* amorphous Ta2O5 with 4.7 OH per nm², bis(ethylcyclopentadienyl)ruthenium adsorbed on a full inhibitor layer of butanethiol (bound by BuSH + OH* → C4H9S* + H2O; 3.1 per nm²), less one molecule per cell,, 1.27 nm² cell, gas at 10 Pa: transition-state theory on HSE06-D3(BJ)//r2SCAN+rVV10 (remark: not checked against measurements; one patch of a glass that a learned potential made; the slab has a lower form; with estimated vibrations) common logarithm of the fraction of sites occupied by the intact molecule at equilibrium at 250 °C, disregarding reactions -0.3
* W(110) (clean surface), Mo(CO)6 adsorbed on a full inhibitor layer of 1,2,4-triazole (bound by triazole → C2H3N3*; 2.7 per nm²), less one molecule per cell,, 1.48 nm² cell, gas at 10 Pa: transition-state theory on r2SCAN+rVV10 (remark: not checked against measurements; with estimated vibrations) common logarithm of the fraction of sites occupied by the intact molecule at equilibrium at 250 °C, disregarding reactions 0.0
* amorphous SiO2 with 4.1 OH per nm², (benzene)(1,3-cyclohexadiene)ruthenium adsorbed on a full inhibitor layer of acetic acid (bound by AcOH + OH* → C2H3O2* + H2O; 3.4 per nm²), 1.45 nm² cell, gas at 10 Pa: transition-state theory on optB88-vdW//r2SCAN+rVV10 (remark: not checked against measurements; one patch of a glass that a learned potential made; the slab has a lower form; with estimated vibrations) common logarithm of the fraction of sites occupied by the intact molecule at equilibrium at 250 °C, disregarding reactions -5.6
* Ru(0001) (clean surface), tetrakis(tert-butoxo)hafnium adsorbed on a full inhibitor layer of butanethiol (bound by BuSH → C4H9S* + ½ H2; 5.7 per nm²), less one molecule per cell,, 1.57 nm² cell, gas at 10 Pa: transition-state theory on rev-vdW-DF2//r2SCAN+rVV10 (remark: not checked against measurements; with estimated vibrations) common logarithm of the fraction of sites occupied by the intact molecule at equilibrium at 250 °C, disregarding reactions -11.0
* Mo(110) (clean surface), tricarbonyl(cycloheptatriene)molybdenum adsorbed on a full inhibitor layer of bis(dimethylamino)dimethylsilane (bound by SiMe2(NMe2)2 → SiC6H17N2* + ½ H2; 2.0 per nm²), 1.54 nm² cell, gas at 10 Pa: transition-state theory on optB88-vdW//r2SCAN+rVV10 (remark: not checked against measurements; it binds more strongly between the inhibitors; with estimated vibrations) common logarithm of the fraction of sites occupied by the intact molecule at equilibrium at 250 °C, disregarding reactions -6.8
* Cu(111) (clean surface), tetrakis(dimethylamido)hafnium adsorbed on a full inhibitor layer of butylamine (bound by BuNH2 → C4H10N* + ½ H2; 6.1 per nm²), less one molecule per cell,, 1.48 nm² cell, gas at 10 Pa: transition-state theory on optB88-vdW//r2SCAN+rVV10 (remark: not checked against measurements; with estimated vibrations) common logarithm of the fraction of sites occupied by the intact molecule at equilibrium at 250 °C, disregarding reactions -7.8
* TiN (100), bare, MoF6 adsorbed on a full inhibitor layer of acetic acid (bound by AcOH → C2H3O2* + ½ H2; 5.6 per nm²), less one molecule per cell,, 1.78 nm² cell, gas at 10 Pa: transition-state theory on optB88-vdW//r2SCAN+rVV10 (remark: not checked against measurements; with estimated vibrations) common logarithm of the fraction of sites occupied by the intact molecule at equilibrium at 400 °C, disregarding reactions 0.0
* amorphous Si3N4 with 4.3 NH2 and 4.3 NH per 100 Å² of surface, Mo(CO)6 adsorbed on a full inhibitor layer of 1,2,4-triazole (bound by triazole + NH2* → C2H2N3* + NH3; 3.4 per nm²), less one molecule per cell,, 1.16 nm² cell, gas at 10 Pa: transition-state theory on optB88-vdW//r2SCAN+rVV10 (remark: not checked against measurements; one patch of a glass that a learned potential made; the slab has a lower form; with estimated vibrations) common logarithm of the fraction of sites occupied by the intact molecule at equilibrium at 250 °C, disregarding reactions -5.0
* amorphous Al2O3 film surface with an areal OH density of 7.2/nm², acetylacetone (enol) adsorbed, 1.11 nm² cell, gas at 10 Pa: transition-state theory on r2SCAN+rVV10 (remark: not checked against measurements; one patch of a glass that a learned potential made; the slab has a lower form) common logarithm of the fraction of sites occupied by the intact molecule at equilibrium at 250 °C, disregarding reactions -1.8
* (110) face of silicon in which every outermost atom carries one hydrogen atom, SiH3Cl adsorbed, 1.25 nm² cell, gas at 10 Pa: transition-state theory on optB88-vdW//r2SCAN+rVV10 (remark: not checked against measurements) common logarithm of the fraction of sites occupied by the intact molecule at equilibrium at 250 °C, disregarding reactions -8.5
* Cu2O(100) with 5.6 bridging OH/nm² (model of native copper oxide), Hf(NO3)4 adsorbed, 1.43 nm² cell, gas at 10 Pa: transition-state theory on rev-vdW-DF2//r2SCAN+rVV10 (remark: not checked against measurements) common logarithm of the fraction of sites occupied by the intact molecule at equilibrium at 250 °C, disregarding reactions -2.9
* amorphous HfO2 with 6.7 OH per nm², bis(ethylcyclopentadienyl)ruthenium adsorbed on a full inhibitor layer of ethanol (bound by EtOH + OH* → C2H5O* + H2O; 5.9 per nm²), less one molecule per cell,, 1.19 nm² cell, gas at 10 Pa: transition-state theory on rev-vdW-DF2//r2SCAN+rVV10 (remark: not checked against measurements; one patch of a glass that a learned potential made; with estimated vibrations) common logarithm of the fraction of sites occupied by the intact molecule at equilibrium at 250 °C, disregarding reactions -7.6
* clean (001) surface of C54-type TiSi2, HfCl4 adsorbed on a full inhibitor layer of pyridine (bound by pyridine → C5H4N* + H*; 3.8 per nm²), 1.57 nm² cell, gas at 10 Pa: transition-state theory on optB88-vdW//r2SCAN+rVV10 (remark: not checked against measurements; the slab has a lower form; with estimated vibrations) common logarithm of the fraction of sites occupied by the intact molecule at equilibrium at 250 °C, disregarding reactions -7.5